First-principles data

crystal  system  theory  remark  energy of the heaped or upright form less the flat-lying form [eV]
a 4-atom Ti cluster on Si(111), with one CH3 on each top Si atom  unreacted with the surface  r2SCAN+rVV10  this method missed its lab check; a much lower form may have been missed; rests on an intact structure that is metastable against reacting with the surface; the flat form may be barely stable, or a saddle  -2.98
Mo_6 cluster adsorbed on Ru(0001)  without surface reaction  r2SCAN+rVV10  this method missed its lab check  1.22
a 6-atom Cu cluster on α-cristobalite SiO2(101) with 4.9 Si-H per nm²  unreacted with the surface  HSE06+D3(BJ)//r2SCAN+rVV10  the same calculation in r2SCAN+rVV10 missed its lab check; rests on an intact structure that is metastable against reacting with the surface; the flat form isn't level  -0.36
Ni_6 cluster adsorbed on Cu(111)  without surface reaction  RPBE  the same calculation in r2SCAN+rVV10 missed its lab check; the program warned about an electronic state  0.41
a 2-atom Au cluster on a free monolayer of MoS2, with one top S in 16 missing  unreacted with the surface  DFT-PBEsol  the same calculation in r2SCAN+rVV10 missed its lab check; only one of the forms has an atom in the vacancy  -1.93
a 4-atom Ru cluster on graphene  unreacted with the surface  DFT-PBEsol  the same calculation in r2SCAN+rVV10 missed its lab check  -0.17
a 5-atom Pt cluster on bare AlN(10-10)  unreacted with the surface  r2SCAN+rVV10  this method missed its lab check; a larger cell may hold a lower, longer shape  0.23
adsorbed iridium cluster of 4 atoms on the clean W-terminated WC(0001) surface  without surface reaction  RPBE  the same calculation in r2SCAN+rVV10 missed its lab check; a larger cell may hold a lower, longer shape  2.81
Co_5 cluster adsorbed on Al(111)  without surface reaction  RPBE  the same calculation in r2SCAN+rVV10 missed its lab check; rests on an intact structure that is metastable against reacting with the surface  0.57
a 6-atom Fe cluster on bare monoclinic HfO2(-111)  unreacted with the surface  r2SCAN+rVV10  this method missed its lab check; the flat form isn't level  -0.42
nickel cluster (n = 6) on a monolayer WS2 support  without surface reaction  HSE06+D3(BJ)//r2SCAN+rVV10  the same calculation in r2SCAN+rVV10 missed its lab check; the program warned about an electronic state  -0.12
cluster of 2 Rh atoms on the bare RuO2(110) surface  without surface reaction  r2SCAN+rVV10  this method missed its lab check; the slab's magnetism may be an artefact  2.34
Ti_5 on bare β-Mo2N-type tetragonal W2N(001)  without surface reaction  DFT-PBEsol  the same calculation in r2SCAN+rVV10 missed its lab check; a larger cell may hold a lower, longer shape; rests on an intact structure that is metastable against reacting with the surface; the surface is metastable, as it has a lower form  0.86
Mo_4 on TiN(111) with the next N plane completely substituted by O  without surface reaction  RPBE  the same calculation in r2SCAN+rVV10 missed its lab check; an idealized termination  0.32
molybdenum cluster (n = 5) on a monolayer MoSe2 support  without surface reaction  r2SCAN+rVV10  this method missed its lab check; the flat form isn't level  -1.65
cluster of 4 Au atoms on pristine, unpassivated wurtzite ZnO(10-10)  without surface reaction  rev-vdW-DF2  the same calculation in r2SCAN+rVV10 missed its lab check; a larger cell may hold a lower, longer shape  0.08
4-atom Cu nanocluster on the (100) face of Si0.5Ge0.5 (2×1 reconstruction, each dimer atom bearing one hydrogen atom)  without surface reaction  r2SCAN+rVV10  this method missed its lab check; an atom lies within the surface; rests on an intact structure that is metastable against reacting with the surface; the flat form isn't level  0.18
Bi_3 cluster adsorbed on Mo(110)  without surface reaction  r2SCAN+rVV10  this method missed its lab check  3.21
a 5-atom Ir cluster on bare GaN(10-10)  unreacted with the surface  rev-vdW-DF2  the same calculation in r2SCAN+rVV10 missed its lab check; a larger cell may hold a lower, longer shape  0.12
4-atom Mo nanocluster on the hydroxylated α-Al2O3(0001) surface carrying 15.3 bridging OH per nm²  without surface reaction  rev-vdW-DF2  the same calculation in r2SCAN+rVV10 missed its lab check; the flat form isn't level  -0.23
a 4-atom Ir cluster on bare α-MoO3(010)  unreacted with the surface  rev-vdW-DF2  the same calculation in r2SCAN+rVV10 missed its lab check; an atom lies within the surface; rests on an intact structure that is metastable against reacting with the surface  0.38
cluster of 2 Pt atoms on the bare ZrN(100) surface  without surface reaction  r2SCAN+rVV10  this method missed its lab check; the program warned about an electronic state  1.19
a 6-atom Ag cluster on bare MgO(100)  unreacted with the surface  rev-vdW-DF2  the same calculation in r2SCAN+rVV10 missed its lab check  0.07
a 4-atom Ag cluster on Ta(110)  unreacted with the surface  DFT-PBEsol  the same calculation in r2SCAN+rVV10 missed its lab check  1.26
cluster of 3 Ru atoms on the bare NiAl(110) surface  without surface reaction  r2SCAN+rVV10  this method missed its lab check; its magnetic state differs between methods  1.65
Co_n cluster (n = 4) adsorbed on a 1T-phase HfS2 monolayer  without surface reaction  DFT-PBEsol  the same calculation in r2SCAN+rVV10 missed its lab check; the flat form isn't level  2.53
iridium cluster (n = 5) on a monolayer MoTe2 support  without surface reaction  rev-vdW-DF2  the same calculation in r2SCAN+rVV10 missed its lab check; the flat form isn't level  -1.34
Cu_6 cluster adsorbed on Rh(111)  without surface reaction  RPBE  the same calculation in r2SCAN+rVV10 missed its lab check  0.70
a 4-atom Ir cluster on bare TaC(100)  unreacted with the surface  r2SCAN+rVV10  this method missed its lab check  0.44
supported Co_2 cluster on θ-TaN(0001) terminated by a complete NH layer at the next N positions  without surface reaction  RPBE  the same calculation in r2SCAN+rVV10 missed its lab check; rests on an intact structure that is metastable against reacting with the surface; an idealized termination  -0.93
Rh_3 cluster adsorbed on W(110)  without surface reaction  r2SCAN+rVV10  this method missed its lab check  3.80